| Crystal | Symmetry | System | Functional | Result |
|---|---|---|---|---|
| 4H-SiC | P63mc | Ti on Si's site next to interstitial N, 4H polytype, charge 0, spin 1/2, on the quasi-cubic site of Si, about Cs symmetry, nucleus: Si with 1 N at 1.67 Å and 3 C at 1.85 to 1.86 Å, 1.67 Å from the atom with the most spin | DFT-HSE06 | atomic spin population (Voronoi partitioning) 0.003 electrons; integrated s spin density inside the atomic PAW sphere -0.002 electrons; p-projected spin magnetization within the atom's PAW sphere -0.007 electrons; d-orbital spin population in the atom's PAW sphere 0.009 electrons |
| monoclinic HfO2 | P21/c | defect pair of N on the O site and Sc on the Hf site, charge +1, spin 1/2, on the O site with 3 Hf at a mean 2.08 Å, about C1 symmetry, nucleus: Hf with 6 O at 2.05 to 2.24 Å and 1 N at 2.22 Å, 2.22 Å from the atom with the most spin | r2SCAN on HSE06 geometries | atomic spin population (Voronoi partitioning) -0.006 electrons |
| diamond cubic Si | Fd-3m | Au on Si's site next to interstitial vanadium (V, which isn't a vacancy), charge +2, spin 1, about C2v symmetry, nucleus: Si with 4 Si at 2.34 to 2.42 Å and 1 V at 2.47 Å, 2.47 Å from the atom with the most spin, mean of 2 alike | DD-PBE0 on HSE06 geometries | atomic spin population (Voronoi partitioning) 0.032 electrons |